Simulation summary

3C-SiC by DFT (PBE) => structural energy difference relative to the R3m form 0.57 meV/atom